DFT results

| Compound | Case | Functional | Remark | Dissociation energy at 0 K [eV] |
|---|---|---|---|---|
| NCO⁺ formation by elimination of neutral GeCl3 from gas-phase GeCl3(NCO)⁺ | - | ωB97M-V//ωB97X-D3(BJ) | not checked against measurements | 4.52 |
| gas-phase dissociation AlCl2(OEt)⁺ → AlCl2 + OEt⁺ (rearranged) | - | ωB97M-V//ωB97X-D3(BJ) | not checked against measurements | 1.12 |
| reaction MoHCl3⁺(g) → MoHCl2(g) + Cl⁺(g) | - | ωB97M-V//ωB97X-D3(BJ) | not checked against measurements | 7.78 |
| gas-phase dissociation Mo(PMe3)2⁺ → Mo(PMe3)⁺ + PMe3 | - | ωB97M-V//ωB97X-D3(BJ) | not checked against measurements | 1.92 |
| gas-phase dissociation Zr(OMe)⁺ → Zr⁺ + OCH3 | - | ωB97M-V//ωB97X-D3(BJ) | not checked against measurements; an atom's spin-orbit lowering may be too small | 5.28 |
| gas-phase dissociation SiH3(OSiMe3)⁺ → SiH3 + OSiMe3⁺ (rearranged) | - | ωB97M-V//ωB97X-D3(BJ) | not checked against measurements | 2.12 |
| the gas-phase dissociation CoOBr⁻ → CoO⁻ + Br | - | ωB97M-V//ωB97X-D3(BJ) | not checked against measurements; a ground state's spin is unsure | 4.76 |
| gas-phase dissociation GaMe2(SiMe3)⁺ → GaMe(SiMe3) + CH3⁺ | - | ωB97M-V//ωB97X-D3(BJ) | not checked against measurements | 5.40 |
| gas-phase dissociation MoCp(CO)2(NO)⁺ → Mo(CO)2(NO) + Cp⁺ | - | ωB97M-V//ωB97X-D3(BJ) | not checked against measurements; the double hybrid and the other functionals disagree | 6.05 |
| gas-phase dissociation Ti(CF3)Cl3⁺ (rearranged) → TiCl3⁺ + CF3 | - | ωB97M-V//ωB97X-D3(BJ) | not checked against measurements | 0.92 |
| gas-phase dissociation Mo(MeCp)(CO)2(NO)⁺ → Mo(MeCp)(CO)2⁺ + NO | - | ωB97M-V//ωB97X-D3(BJ) | not checked against measurements; far from the other functionals; the double hybrid and the other functionals disagree; a ground state's spin is unsure | 2.48 |
| gas-phase dissociation AlCl2(Me-amd)⁻ → AlCl(Me-amd)⁻ + Cl | Me-amd: N,N'-dimethylacetamidinato | ωB97M-V//ωB97X-D3(BJ) | not checked against measurements; the ion is at best metastable; a dipole-bound anion wouldn't show in this basis | 4.32 |
| gas-phase dissociation Ti(NMe2)(OH)⁻ → Ti(OH) + NMe2⁻ | - | ωB97M-V//ωB97X-D3(BJ) | not checked against measurements; a ground state's spin is unsure | 3.50 |
| the gas-phase dissociation RuFCl⁻ → RuF + Cl⁻ | - | ωB97M-V//ωB97X-D3(BJ) | not checked against measurements | 2.89 |
| the gas-phase dissociation ZnH(OSiMe3)⁺ → ZnH⁺ + OSiMe3 | - | ωB97M-V//ωB97X-D3(BJ) | not checked against measurements | 3.53 |
| Cl⁻ formation from gas-phase InCl2(NiPr2)⁻ by neutral loss of InCl(NiPr2) | - | ωB97M-V//ωB97X-D3(BJ) | not checked against measurements | 2.01 |
| gas-phase dissociation WPhF5⁻ → WPhF4 + F⁻ | - | ωB97M-V//ωB97X-D3(BJ) | not checked against measurements | 3.89 |
| bond cleavage in gaseous TeOF2⁻ yielding TeF2⁻ and a neutral O atom | - | ωB97M-V//ωB97X-D3(BJ) | not checked against measurements | 4.04 |
| bond cleavage in gaseous MoCl2(CO)2⁻ yielding MoCl(CO)2⁻ and a neutral Cl atom | - | ωB97M-V//ωB97X-D3(BJ) | not checked against measurements | 4.45 |
| gas-phase reaction Rh(OAc)3⁻ → Rh(OAc)2 + OAc⁻ | - | ωB97M-V//ωB97X-D3(BJ) | not checked against measurements | 1.81 |
| the gas-phase dissociation GeCl2(PH3)⁺ → GeCl2 + PH3⁺ | - | ωB97M-V//ωB97X-D3(BJ) | not checked against measurements | 1.52 |
| the gas-phase dissociation Ti(NEtMe)2⁺ (rearranged) → Ti(NEtMe) + NEtMe⁺ (rearranged) | - | ωB97M-V//ωB97X-D3(BJ) | not checked against measurements; a ground state's spin is unsure | 3.46 |
| the gas-phase dissociation SnH3(NHtBu)⁺ → SnH3 + NHtBu⁺ (rearranged) | - | ωB97M-V//ωB97X-D3(BJ) | not checked against measurements | 0.03 |
| gas-phase dissociation SeH(OMe)⁻ → Se(OMe) + H⁻ | - | ωB97M-V//ωB97X-D3(BJ) | not checked against measurements | 2.70 |